| formula | space group | theory | cell volume per atom [A^3/atom] |
|---|---|---|---|
| Ni6SiGe | P4/mmm | DFT-PBEsol | 10.6 |